Computed values

GGA-PBEsol gives macedonite (lead titanate) (under an applied pressure of 8 GPa) (remark: doubtful) an effective mass of electrons of 0.67 m_0.
SevenNet-0 (machine-learned potential) gives MgSn4S3Se2 (space group Cm) a B0 of 45 GPa.